Computed values

* β-Si₃N₄(0001) slab carrying 6.0 OH and 6.0 NH surface groups per nm², reaction N-H* + Hf(OtBu)4 → N-Hf(OtBu)3* + tBuOH (Hf(OtBu)4 = tetrakis(tert-butoxo)hafnium), surface cell area 1.50 nm²: ωB97M-V//r2SCAN+rVV10 (remark: r2SCAN+rVV10 missed its lab check on barriers; a higher saddle may lie on the way; the slab has a lower form) reaction barrier from the adsorbed state 1.70 eV, apparent activation energy relative to the separated reactants 0.51 eV
* Si(001)-(2×1) with SB steps lacking rebonded edge atoms and H passivation away from the reaction site, reaction SiH2CH3* + H* → SiH2* + CH4(g) (elimination from an adsorbed fragment; the group's CH3 leaves with the other site's H) at two neighbouring atoms of a step's edge (Si-SiH2CH3 and Si-H), 4.73 nm² supercell: HSE06-D3(BJ)//r2SCAN+rVV10 with a ωB97M-V cluster correction (remark: not checked against measurements) E_act 3.09 eV
* dried amorphous SiO2, with strained, exposed Si and 1.4 free OH per nm², reaction Si3H8 → SiH(SiH3)2* + H* (opening one of the surface's Si-O bonds), 1.45 nm² cell: ωB97M-V//r2SCAN+rVV10 (remark: r2SCAN+rVV10 missed its lab check on barriers; one patch of a glass that a learned potential made; the slab has a lower form) reaction barrier from the adsorbed state 0.55 eV, apparent activation energy relative to the separated reactants -0.12 eV
* Cl-covered Ge(001)-2×1, reaction SiCl2(g) + Cl* → SiCl3* (insertion in a surface bond) at a surface Ge atom, 2.56 nm² supercell: rev-vdW-DF2//r2SCAN+rVV10 (remark: not checked against measurements) energy barrier measured from the adsorbed state 0.11 eV, TS energy vs. separated reactants -0.14 eV, energy barrier of the reverse step 1.66 eV, ΔE‡_overall, largest rise from any state to a subsequent one 0.11 eV
* pristine Cu(111), reaction C6H13S* → C6H13* + S* at a full inhibitor layer of hexanethiol (bound by HexSH → C6H13S* + ½ H2; 6.1 per nm²), surface cell area 1.48 nm²: optB88-vdW//r2SCAN+rVV10 (remark: r2SCAN+rVV10 missed its lab check on layers' densities and losses) ΔE‡ 1.40 eV
* H-covered Si(001)-2×1, reaction PH3(g) + H* → PH2* + H2(g) (exchange with a surface group; the two bonds swap partners) at a surface Ge atom next to Ge, 2.36 nm² supercell: r2SCAN+rVV10 (remark: not checked against measurements) energy barrier measured from the adsorbed state 2.11 eV, TS energy vs. separated reactants 1.92 eV, reverse activation energy from the adsorbed products 2.25 eV, energetic span of the reaction path, desorption included (largest rise from any state to a later one) 2.11 eV
* bare (100) face of TiN, reaction SiMe2(nBu)(NMe2) → SiMe2(nBu)* + NMe2* (SiMe2(nBu)(NMe2) = butyl(dimethylamino)dimethylsilane), surface cell area 1.16 nm²: rev-vdW-DF2//r2SCAN+rVV10 (remark: r2SCAN+rVV10 missed its lab check on barriers; crowded by its periodic images) reaction barrier from the adsorbed state 1.31 eV, apparent activation energy relative to the separated reactants 0.07 eV
* OH-terminated amorphous Al₂O₃ (7.2 groups/nm²) with Mo(C₆H₆)* from Mo(C₆H₆)₂ adsorption (C₆H₆ given off as the byproduct), reaction Mo(C6H6)* + H2 → Mo(H2)* + C6H6 (with the co-reactant's H-H bond parted), surface cell area 1.11 nm²: r2SCAN+rVV10 (remark: not checked against measurements; a higher saddle may lie on the way; a lower path may exist; a spin crossing wasn't calculated; one patch of a glass that a learned potential made; the precursor's own reaction is doubtful; the products lie above the transition state; the slab has a lower form) reaction barrier from the adsorbed state 0.65 eV, apparent activation energy relative to the separated reactants 0.25 eV